Relaxed structures from a DFT study of a Ga vacancy near the interface of SiO2 on the polar faces of Al0.25Ga0.75N

They can include metastable forms and reference structures, such as a clean host or a free molecule. Learned potentials proposed many of the starting structures, and made any amorphous part.

A periodic cell (Al20Ga58H6N75O73Si33, charge +3), relaxed in r2SCAN:
265
Lattice="11.4786 0 0 -0.4415 11.4701 0 0.8757 -0.6175 24.9292" pbc="T T T"
N 2.304 8.838 0.434
N 8.497 7.145 0.492
N 4.583 11.062 0.545
N 5.4 7.931 0.646
N 9.399 4.173 0.708
N 3.287 5.733 0.713
N 0.156 6.456 0.711
N 1.873 0.432 0.85
N 1.039 3.417 0.837
N 6.244 4.913 0.755
N 10.78 9.533 0.837
N 10.387 1.181 0.93
N 7.225 1.949 0.861
N 4.132 2.712 0.941
N 7.773 10.307 0.956
Ga 6.737 0.139 1.21
Ga 10.283 7.697 1.236
Ga 7.189 8.434 1.229
Ga 4.084 9.3 1.188
Al 1.075 10.072 1.246
Ga 3.729 0.866 1.27
Ga 11.159 4.711 1.329
Ga 8.027 5.409 1.277
Ga 1.919 7.043 1.252
Al 9.557 10.881 1.312
Al 0.611 1.686 1.437
Ga 9.016 2.416 1.402
Ga 2.788 3.995 1.411
Al 5.006 6.182 1.362
Ga 5.896 3.202 1.497
N 10.259 7.735 3.25
N 7.143 8.476 3.22
N 4.109 9.249 3.186
N 1.118 10 3.183
N 6.762 0.126 3.271
N 3.732 0.875 3.266
N 0.637 1.667 3.311
N 11.173 4.706 3.289
N 8.044 5.506 3.305
N 5.009 6.23 3.259
N 1.976 7.029 3.258
Ga 7.678 10.29 3.316
N 9.495 10.82 3.262
N 8.976 2.435 3.36
N 5.915 3.233 3.42
N 2.813 4.013 3.354
Ga 1.957 0.345 3.84
Ga 10.817 9.51 3.811
Ga 10.336 1.157 3.873
Ga 7.212 1.903 3.932
Ga 4.121 2.672 3.923
Ga 1.042 3.459 3.929
Ga 9.399 4.247 3.927
Al 6.314 5.013 3.919
Al 3.275 5.765 3.902
Ga 0.179 6.492 3.855
Ga 8.489 7.298 3.923
Al 5.4 8.002 3.89
Al 2.401 8.772 3.868
Ga 4.563 11.022 3.866
N 5.315 8.02 5.715
N 1.92 0.357 5.805
N 10.312 1.137 5.83
N 6.338 5.015 5.829
N 3.242 5.744 5.813
N 0.205 6.455 5.847
N 2.408 8.755 5.812
N 10.834 9.51 5.782
N 7.197 1.87 5.887
N 4.121 2.659 5.879
N 0.996 3.462 5.871
N 9.438 4.261 5.889
N 4.564 11.02 5.86
N 8.494 7.39 6.029
Al 1.97 6.987 6.409
Al 4.187 9.225 6.433
Ga 3.648 0.872 6.469
Ga 0.649 1.671 6.469
Ga 8.983 2.431 6.457
Ga 5.873 3.26 6.486
Ga 2.789 3.978 6.451
Al 11.195 4.709 6.462
Ga 5.033 6.337 6.473
Ga 10.446 7.762 6.501
Ga 1.139 10.042 6.454
Ga 9.788 10.866 6.512
Al 6.472 0.348 6.57
Ga 8.056 5.463 6.573
N 7.909 8.516 6.664
N 7.707 8.487 7.915
N 11.209 4.663 8.348
N 1.976 6.957 8.318
N 6.763 0.094 8.354
N 3.692 0.878 8.426
N 0.673 1.579 8.411
N 8.998 2.372 8.368
N 5.881 3.225 8.441
N 2.827 3.903 8.392
N 10.388 7.764 8.422
N 4.197 9.223 8.385
N 1.088 10.107 8.426
N 9.508 10.792 8.359
N 8.056 5.394 8.501
N 5.089 6.244 8.522
Ga 7.72 10.326 8.884
Ga 10.346 1.135 9.005
Ga 7.235 1.941 9.046
Al 4.131 2.667 8.957
Ga 9.461 4.136 9.046
Ga 0.201 6.433 8.977
Ga 2.352 8.755 8.951
Al 1.979 0.377 9.08
Ga 1.054 3.387 9.059
Ga 3.267 5.648 9.052
Ga 8.666 7.124 9.083
Ga 10.831 9.53 9.135
Ga 4.536 11.024 9.073
Al 6.332 4.94 9.178
Al 5.082 7.899 9.325
N 4.103 2.721 10.785
N 7.693 10.236 10.789
N 10.306 1.094 10.888
N 9.453 4.081 10.946
N 0.172 6.48 10.89
N 2.369 8.675 10.887
N 2.014 0.389 11.018
N 7.267 1.895 10.971
N 1.002 3.295 10.996
N 3.212 5.713 11.035
N 8.537 7.231 10.983
N 4.53 11.015 11.028
N 6.328 4.911 11.125
N 10.84 9.573 11.1
N 5.317 8.062 11.185
Al 1.884 6.942 11.282
Ga 6.808 0.078 11.474
Ga 3.826 1.016 11.58
Al 0.563 1.525 11.588
Al 9.033 2.349 11.58
Ga 5.829 3.058 11.616
Ga 11.214 4.657 11.564
Ga 7.225 8.516 11.641
Ga 1.192 10.065 11.648
Ga 9.427 10.809 11.573
Ga 2.759 3.87 11.678
Ga 8.176 5.386 11.673
Al 3.921 9.359 11.739
Ga 10.336 7.725 11.759
Ga 4.976 6.156 11.869
O 5.059 1.943 13.036
O 2.641 9.792 13.127
O 6.969 -0.122 13.228
O 11.721 0.908 13.184
H 2.826 3.764 13.192
O 9.316 2.097 13.258
O 11.443 5.168 13.278
H 10.467 7.844 13.276
O 8.757 5.313 13.359
O 7.564 8.883 13.387
O 5.001 6.019 13.668
O 9.098 11.001 13.68
Si 10.309 1.055 13.975
Si 7.51 10.364 14.017
Si 10.129 5.25 14.211
O 3.25 7.695 14.539
Si 5.208 2.268 14.661
O 6.392 3.405 14.735
Si 2.991 9.278 14.708
O 4.402 10.024 14.882
Si 4.111 6.364 14.98
O 3.739 2.72 15.151
O 10.163 3.966 15.177
O 2.974 5.228 15.23
O 10.137 6.546 15.204
O 5.637 0.994 15.535
O 10.627 1.431 15.504
O 6.921 10.437 15.523
O 1.153 3.213 15.667
Si 2.679 3.745 15.832
Si 5.379 10.894 15.849
O 7.764 5.603 15.854
O 1.897 9.545 15.85
Si 11.067 2.939 16.012
Si 7.116 4.096 16.041
O 4.998 6.635 16.339
Si 8.956 6.674 16.293
O 8.647 8.273 16.505
O 8.119 3.033 16.728
O 10.919 9.668 16.652
O 5.888 4.31 17.08
Si 0.957 9.404 17.194
O 4.879 10.559 17.333
O 2.951 3.796 17.396
Si 9.469 9.4 17.356
O 10.608 3.078 17.565
O 8.593 10.744 17.621
Si 5.56 5.79 17.656
O 9.453 6.184 17.752
O 1.071 7.942 17.922
Si 9.05 2.983 18.07
O 1.417 10.546 18.267
O 6.9 6.29 18.47
O 4.367 5.648 18.721
Si 3.107 4.623 18.757
Si 5.355 -0.442 18.889
Si 8.455 0.053 18.947
O 8.872 1.599 18.858
Si 8.405 5.788 18.925
O 9.872 8.924 18.86
O 1.803 5.55 18.993
O 6.879 -0.044 19.146
O 4.458 0.9 19.092
O 8.554 4.175 19.066
Si 1.37 7.078 19.288
Si 1.669 -0.358 19.792
O 3.377 3.446 19.817
O 4.438 9.746 19.782
O 2.086 1.19 19.996
O 2.596 7.82 20.039
Si 3.572 1.867 20.07
Si 9.929 9.857 20.195
O 11.177 10.873 20.231
O 8.876 6.508 20.292
O 11.557 6.932 20.279
O 8.634 10.804 20.266
Si 3.263 9.126 20.711
O 2.14 10.282 20.841
Si 10.16 7.151 21.044
O 9.98 8.739 21.352
O 4.355 1.912 21.487
O 5.827 -0.221 22.044
O 3.658 8.701 22.248
Si 5.265 1.183 22.57
O 10.109 6.47 22.557
O 6.185 8.624 23.099
O 5.344 4.184 23.248
O 1.551 7.323 23.238
O 11.49 4.268 23.308
O 6.46 1.95 23.376
O 10.149 1.925 23.413
O 8.792 4.165 23.411
O 2.74 4.695 23.351
O 7.387 6.24 23.373
O 1.542 0.883 23.473
O 4.66 6.614 23.508
Si 2.701 8.387 23.531
Ga 5.976 10.348 23.461
O 4.142 0.642 23.711
Ga 7.023 3.738 23.709
Ga 1.186 5.586 23.659
Si 8.954 6.687 23.662
O 8.73 8.296 23.668
O 1.985 9.86 23.695
O 7.724 10.879 23.706
Si 10.205 3.478 23.809
Si 4.191 5.08 23.833
Si 6.136 7.228 23.787
O 10.325 10.352 23.785
Ga 11.28 0.628 23.859
Si 2.718 -0.048 24.004
Si 8.845 9.824 24.064
H 1.945 2.804 24.74
H 11.632 8.957 24.741
H 8.07 1.348 24.763
H 5.114 2.147 24.856

A periodic cell (Al20Ga58H6N75O73Si33, charge +1), relaxed in r2SCAN:
265
Lattice="11.4786 0 0 -0.4415 11.4701 0 0.8757 -0.6175 24.9292" pbc="T T T"
N 2.287 8.878 0.449
N 8.475 7.229 0.523
N 4.626 11.105 0.599
N 9.382 4.213 0.717
N 3.281 5.763 0.739
N 0.138 6.497 0.736
N 5.421 7.977 0.712
N 1.02 3.442 0.849
N 6.236 4.939 0.766
N 1.873 0.454 0.864
N 10.364 1.178 0.94
N 7.214 1.941 0.885
N 10.741 9.595 0.868
N 7.778 10.365 0.854
N 4.124 2.74 0.95
Ga 4.081 9.341 1.215
Ga 3.739 0.889 1.296
Ga 8.015 5.468 1.284
Ga 1.907 7.077 1.277
Ga 10.263 7.75 1.266
Ga 7.207 8.577 1.348
Al 1.044 10.105 1.277
Ga 6.795 0.118 1.366
Al 0.59 1.7 1.447
Ga 9.003 2.439 1.407
Ga 2.775 4.016 1.425
Ga 11.143 4.742 1.35
Al 5.009 6.216 1.388
Al 9.476 10.9 1.437
Ga 5.898 3.213 1.501
N 4.088 9.27 3.212
N 1.092 10.02 3.2
N 6.784 0.135 3.334
N 3.725 0.893 3.278
N 0.633 1.692 3.313
N 11.16 4.734 3.302
N 8.024 5.545 3.317
N 4.999 6.255 3.28
N 1.953 7.052 3.273
N 10.225 7.762 3.281
N 7.141 8.593 3.333
N 9.453 10.853 3.31
N 8.969 2.471 3.357
N 5.902 3.256 3.418
N 2.8 4.034 3.36
Ga 1.946 0.365 3.858
Ga 10.332 1.188 3.906
Ga 4.112 2.69 3.933
Ga 1.029 3.477 3.945
Ga 9.382 4.275 3.935
Al 6.301 5.026 3.933
Al 3.255 5.784 3.909
Ga 0.147 6.523 3.88
Al 5.397 8.033 3.902
Al 2.374 8.798 3.886
Ga 10.779 9.55 3.854
Ga 4.567 11.05 3.891
Ga 7.205 1.933 3.954
Ga 8.443 7.337 3.957
Ga 7.692 10.376 4.05
N 5.273 7.992 5.74
N 1.934 0.359 5.81
N 10.321 1.161 5.843
N 6.32 4.993 5.833
N 3.204 5.75 5.811
N 2.366 8.774 5.817
N 10.724 9.546 5.806
N 7.192 1.886 5.895
N 4.106 2.661 5.878
N 0.98 3.466 5.88
N 9.425 4.281 5.89
N 0.148 6.485 5.866
N 4.616 11.018 5.863
N 8.329 7.392 6.172
Ga 9.307 10.816 6.319
Al 6.744 0.152 6.429
Ga 8.988 2.431 6.439
Al 1.932 7.002 6.411
Al 4.153 9.252 6.425
Ga 1.035 10.063 6.446
Ga 3.697 0.85 6.457
Ga 0.617 1.638 6.462
Ga 5.875 3.207 6.484
Ga 2.77 3.968 6.452
Al 11.179 4.716 6.467
Ga 5 6.283 6.476
Ga 10.366 7.807 6.523
Ga 8.031 5.423 6.606
N 7.53 8.346 6.766
N 7.351 8.306 8.141
N 6.789 0.056 8.309
N 11.203 4.65 8.35
N 1.961 6.946 8.313
N 4.213 9.213 8.347
N 9.444 10.736 8.287
N 3.69 0.864 8.414
N 0.665 1.557 8.407
N 8.998 2.353 8.357
N 5.876 3.193 8.439
N 2.825 3.899 8.392
N 10.34 7.745 8.436
N 1.082 10.082 8.414
N 8.057 5.353 8.527
N 5.094 6.21 8.489
Ga 10.325 1.065 8.936
Al 4.126 2.65 8.938
Ga 2.396 8.742 8.908
Ga 7.699 10.269 8.902
Al 1.976 0.352 9.04
Ga 7.231 1.886 8.997
Ga 1.051 3.367 9.04
Ga 9.46 4.102 9.045
Ga 3.292 5.662 9.027
Ga 0.18 6.429 8.961
Ga 4.572 11.021 8.996
Ga 8.627 7.108 9.111
Al 5.404 7.954 9.085
Ga 10.796 9.536 9.066
Al 6.328 4.902 9.16
N 10.312 1.065 10.844
N 4.106 2.694 10.773
N 2.384 8.657 10.843
N 7.704 10.211 10.814
N 7.274 1.865 10.941
N 9.464 4.055 10.949
N 0.185 6.457 10.879
N 2.015 0.36 10.986
N 1.012 3.273 10.984
N 3.227 5.692 11.013
N 8.562 7.195 11.021
N 4.551 10.995 10.978
N 6.337 4.882 11.107
N 5.385 8.045 11.061
N 10.846 9.549 11.059
Al 1.904 6.926 11.214
Ga 6.816 0.057 11.461
Ga 3.825 0.971 11.508
Al 0.565 1.498 11.544
Al 9.04 2.314 11.543
Ga 11.227 4.635 11.542
Ga 9.441 10.785 11.522
Ga 5.839 3.031 11.582
Ga 7.241 8.487 11.646
Al 3.969 9.312 11.626
Ga 1.205 10.028 11.58
Ga 2.771 3.856 11.654
Ga 8.182 5.355 11.669
Ga 10.359 7.71 11.74
Ga 4.999 6.176 11.783
O 5.095 1.938 13.025
O 2.694 9.741 13.086
O 6.97 -0.136 13.224
O 11.725 0.899 13.152
O 9.318 2.074 13.232
H 2.833 3.752 13.171
O 11.434 5.133 13.267
H 10.529 7.843 13.255
O 8.738 5.266 13.372
O 7.555 8.862 13.404
O 5.025 6.058 13.604
O 9.104 10.982 13.689
Si 10.315 1.033 13.943
Si 7.518 10.352 14.006
Si 10.123 5.221 14.194
Si 5.233 2.251 14.64
O 3.279 7.682 14.582
O 6.405 3.401 14.746
Si 3.014 9.266 14.671
Si 4.16 6.351 14.94
O 4.406 10.03 14.896
O 3.76 2.688 15.145
O 10.173 3.954 15.186
O 3.03 5.204 15.193
O 10.141 6.524 15.187
O 5.665 0.992 15.54
O 10.649 1.416 15.473
O 6.937 10.429 15.521
O 1.176 3.205 15.644
Si 2.708 3.731 15.798
O 1.897 9.53 15.807
Si 5.398 10.889 15.846
O 7.784 5.574 15.876
Si 11.091 2.917 15.987
Si 7.141 4.064 16.049
O 5.059 6.585 16.306
Si 8.975 6.654 16.285
O 8.659 8.253 16.495
O 10.931 9.657 16.64
O 8.149 2.995 16.724
O 5.931 4.269 17.113
Si 0.978 9.391 17.16
Si 9.481 9.383 17.341
O 4.914 10.553 17.339
O 2.968 3.798 17.367
O 10.643 3.04 17.549
Si 5.6 5.765 17.642
O 8.607 10.728 17.614
O 9.486 6.177 17.746
O 1.078 7.936 17.914
Si 9.088 2.955 18.059
O 1.455 10.54 18.222
O 6.932 6.269 18.472
Si 3.132 4.619 18.728
O 4.39 5.647 18.696
O 9.88 8.899 18.84
Si 5.381 -0.456 18.895
Si 8.48 0.032 18.948
O 8.903 1.578 18.86
Si 8.442 5.771 18.921
O 8.599 4.157 19.048
O 1.829 5.545 18.969
O 4.489 0.89 19.091
O 6.905 -0.058 19.16
Si 1.384 7.068 19.28
Si 1.693 -0.366 19.746
O 3.406 3.439 19.784
O 4.458 9.734 19.787
O 2.104 1.185 19.949
O 2.61 7.816 20.021
Si 3.59 1.86 20.055
Si 9.96 9.836 20.174
O 11.196 10.867 20.158
O 8.911 6.483 20.291
O 11.581 6.888 20.281
O 8.661 10.776 20.258
Si 3.273 9.118 20.714
O 2.15 10.278 20.805
Si 10.188 7.126 21.062
O 10.048 8.722 21.322
O 4.345 1.909 21.481
O 5.793 -0.228 22.085
O 3.641 8.683 22.245
Si 5.252 1.192 22.584
O 10.1 6.481 22.584
O 6.153 8.679 23.181
O 5.332 4.207 23.266
O 11.482 4.308 23.322
O 1.531 7.362 23.256
O 6.45 1.971 23.366
O 10.18 1.957 23.424
O 8.774 4.152 23.401
O 2.74 4.76 23.366
O 7.397 6.292 23.419
O 1.544 0.926 23.505
Si 2.688 8.421 23.549
Ga 6.027 10.419 23.53
O 8.213 -0.517 23.577
O 4.689 6.645 23.559
O 8.741 8.367 23.579
O 10.346 10.383 23.639
O 4.132 0.692 23.733
Ga 7.014 3.753 23.731
Ga 1.174 5.625 23.696
Si 8.954 6.782 23.694
O 1.998 9.906 23.671
Si 10.197 3.506 23.822
Ga 11.278 0.633 23.881
Si 4.196 5.119 23.865
Si 6.154 7.279 23.859
Si 2.716 -0.013 24.029
Si 8.867 9.894 24.006
H 8.052 1.287 24.788
H 1.921 2.824 24.752
H 11.558 9.049 24.774
H 5.093 2.169 24.865

A periodic cell (Al20Ga58H6N75O73Si33, charge +2, net moment 1 μB), relaxed in r2SCAN:
265
Lattice="11.4786 0 0 -0.4415 11.4701 0 0.8757 -0.6175 24.9292" pbc="T T T"
N 2.305 8.828 0.426
N 8.505 7.167 0.484
N 4.629 11.061 0.573
N 9.416 4.147 0.673
N 6.255 4.894 0.728
N 3.306 5.702 0.707
N 0.174 6.433 0.689
N 5.428 7.927 0.672
N 1.043 3.387 0.845
N 10.764 9.556 0.832
N 7.793 10.318 0.842
N 1.89 0.409 0.855
N 10.384 1.126 0.918
N 7.234 1.905 0.852
N 4.138 2.686 0.933
Ga 8.051 5.396 1.245
Ga 10.313 7.706 1.211
Ga 4.093 9.297 1.192
Ga 6.8 0.085 1.334
Ga 3.748 0.84 1.309
Ga 11.166 4.693 1.335
Ga 1.928 7.025 1.256
Ga 7.231 8.509 1.282
Al 1.06 10.058 1.271
Ga 9.027 2.385 1.399
Ga 2.791 3.963 1.427
Al 5.026 6.167 1.36
Al 9.501 10.85 1.42
Al 0.602 1.65 1.45
Ga 5.916 3.167 1.481
N 8.043 5.44 3.228
N 1.989 7.014 3.248
N 10.297 7.722 3.192
N 4.113 9.234 3.193
N 1.114 9.984 3.193
N 6.779 0.091 3.285
N 3.736 0.855 3.281
N 0.638 1.644 3.317
N 8.984 2.401 3.346
N 11.18 4.691 3.284
N 5.019 6.21 3.255
N 7.171 8.481 3.263
N 9.464 10.793 3.296
N 5.918 3.208 3.397
N 2.819 3.997 3.358
Ga 8.535 7.217 3.837
Al 5.42 7.985 3.799
Ga 1.958 0.329 3.873
Ga 10.338 1.122 3.923
Ga 4.132 2.654 3.941
Ga 1.04 3.435 3.945
Ga 9.404 4.205 3.92
Al 6.329 4.975 3.912
Al 3.276 5.748 3.902
Ga 0.181 6.482 3.867
Al 2.395 8.764 3.873
Ga 10.799 9.5 3.85
Ga 7.675 10.274 3.864
Ga 4.582 11.021 3.909
Ga 7.218 1.876 3.958
N 5.204 7.969 5.701
N 1.948 0.347 5.823
N 6.335 4.978 5.818
N 3.253 5.759 5.812
N 0.219 6.452 5.849
N 8.728 7.066 5.761
N 2.415 8.749 5.811
N 10.798 9.517 5.809
N 7.694 10.551 5.789
N 10.339 1.123 5.864
N 7.197 1.856 5.901
N 4.124 2.655 5.884
N 1.007 3.451 5.88
N 9.456 4.209 5.874
N 4.603 11.018 5.887
Al 1.954 6.99 6.429
Al 6.729 0.132 6.511
Ga 3.699 0.855 6.488
Ga 0.636 1.633 6.481
Ga 8.991 2.393 6.464
Ga 5.897 3.194 6.498
Ga 2.791 3.961 6.462
Al 11.198 4.703 6.46
Ga 8.074 5.424 6.547
Ga 5.03 6.223 6.541
Ga 10.374 7.763 6.488
Al 4.123 9.301 6.493
Ga 1.073 10.047 6.468
Ga 9.492 10.79 6.471
N 11.192 4.675 8.349
N 1.943 6.968 8.33
N 6.759 0.118 8.395
N 3.681 0.891 8.443
N 0.661 1.581 8.424
N 8.986 2.386 8.386
N 2.819 3.924 8.398
N 10.297 7.779 8.425
N 4.185 9.239 8.393
N 1.075 10.101 8.434
N 9.456 10.771 8.395
N 5.873 3.237 8.453
N 8.043 5.443 8.488
N 5.068 6.252 8.522
N 7.143 8.489 8.777
Ga 2.377 8.764 8.948
Ga 10.325 1.111 8.994
Ga 7.215 1.924 9.045
Al 4.123 2.68 8.958
Ga 1.042 3.392 9.047
Ga 9.432 4.162 9.034
Ga 0.143 6.465 8.963
Ga 7.677 10.331 9.01
Al 1.968 0.376 9.072
Ga 3.271 5.685 9.053
Ga 8.562 7.215 9.134
Ga 10.793 9.546 9.113
Ga 4.56 11.052 9.063
Al 6.324 4.954 9.163
Al 5.369 7.999 9.232
N 4.09 2.736 10.793
N 10.306 1.118 10.895
N 0.164 6.494 10.887
N 2.364 8.691 10.879
N 7.7 10.297 10.937
N 2.001 0.398 11.018
N 7.259 1.92 10.992
N 0.994 3.31 10.992
N 9.444 4.101 10.951
N 3.206 5.723 11.038
N 4.533 11.028 11.041
N 6.321 4.933 11.118
N 8.552 7.238 11.081
N 10.837 9.585 11.106
Al 1.884 6.96 11.235
N 5.324 8.076 11.203
Ga 6.79 0.119 11.542
Ga 11.212 4.675 11.536
Ga 3.811 1.014 11.553
Al 0.557 1.539 11.585
Al 9.025 2.363 11.585
Ga 5.821 3.082 11.605
Ga 1.19 10.065 11.624
Ga 9.442 10.835 11.589
Ga 2.753 3.893 11.666
Ga 8.157 5.407 11.679
Ga 7.215 8.542 11.705
Al 3.935 9.349 11.703
Ga 4.971 6.208 11.844
Ga 10.349 7.748 11.773
O 5.06 1.952 13.036
O 2.646 9.78 13.12
O 11.718 0.938 13.195
H 2.774 3.779 13.189
O 6.959 -0.071 13.305
O 9.321 2.126 13.272
O 11.405 5.138 13.275
H 10.543 7.855 13.289
O 8.724 5.211 13.383
O 7.542 8.906 13.467
O 4.99 5.995 13.656
O 9.095 11.027 13.746
Si 10.306 1.074 13.987
Si 7.507 10.397 14.063
Si 10.113 5.221 14.223
O 3.26 7.687 14.556
Si 5.199 2.258 14.653
Si 2.992 9.271 14.684
O 6.387 3.389 14.757
O 4.397 10.019 14.889
Si 4.118 6.354 14.969
O 3.728 2.723 15.138
O 10.172 3.987 15.244
O 2.969 5.232 15.249
O 10.092 6.55 15.174
O 10.63 1.442 15.522
O 5.592 0.996 15.566
O 6.911 10.462 15.576
O 1.157 3.217 15.702
Si 2.685 3.745 15.833
O 1.886 9.528 15.826
O 7.747 5.587 15.854
Si 5.358 10.895 15.856
Si 11.075 2.935 16.046
Si 7.113 4.072 16.054
O 5.009 6.608 16.337
Si 8.93 6.668 16.285
O 8.622 8.264 16.506
O 10.907 9.645 16.636
O 8.129 3.018 16.74
O 5.903 4.288 17.114
Si 0.951 9.38 17.162
Si 9.459 9.389 17.344
O 4.843 10.537 17.338
O 2.986 3.78 17.397
O 10.615 3.057 17.602
O 8.606 10.746 17.619
Si 5.568 5.779 17.657
O 9.449 6.17 17.736
O 1.058 7.919 17.9
Si 9.052 2.967 18.087
O 1.415 10.517 18.24
O 6.907 6.288 18.471
O 4.379 5.643 18.732
Si 3.12 4.618 18.75
O 9.855 8.9 18.843
Si 5.343 -0.446 18.878
Si 8.45 0.038 18.945
O 8.861 1.587 18.88
Si 8.41 5.778 18.921
O 1.813 5.542 18.971
O 6.87 -0.054 19.126
O 4.453 0.905 19.07
O 8.553 4.167 19.073
Si 1.368 7.066 19.268
Si 1.646 -0.376 19.754
O 3.371 3.442 19.82
O 4.432 9.77 19.816
O 2.052 1.181 19.923
Si 3.532 1.853 20.026
O 2.589 7.825 20.013
Si 9.917 9.835 20.178
O 11.153 10.867 20.18
O 8.887 6.492 20.288
O 11.565 6.898 20.266
O 8.613 10.768 20.259
Si 3.241 9.124 20.711
O 2.115 10.283 20.821
Si 10.174 7.128 21.043
O 10.01 8.717 21.325
O 4.266 1.841 21.471
O 5.914 -0.2 22.067
O 3.639 8.694 22.242
Si 5.201 1.155 22.544
O 10.119 6.46 22.559
O 6.134 8.627 23.139
O 5.365 4.146 23.213
O 1.57 7.288 23.218
O 6.384 2 23.299
O 11.511 4.248 23.265
O 2.766 4.665 23.332
O 10.194 1.895 23.382
O 8.824 4.111 23.351
O 7.41 6.221 23.393
O 1.563 0.883 23.491
O 4.719 6.556 23.499
Si 2.685 8.38 23.535
Ga 6.027 10.359 23.537
O 8.21 -0.568 23.574
O 8.706 8.314 23.578
O 10.348 10.332 23.615
O 4.153 0.572 23.693
Ga 7.073 3.825 23.715
Ga 1.205 5.553 23.657
Si 8.975 6.731 23.669
O 1.962 9.846 23.678
Si 10.239 3.443 23.783
Si 4.205 5.047 23.844
Si 6.165 7.226 23.82
Ga 11.295 0.58 23.861
Si 2.711 -0.076 24.024
Si 8.875 9.846 23.993
H 1.945 2.762 24.748
H 11.588 9.036 24.741
H 8.106 1.257 24.756
H 5.091 2.114 24.849
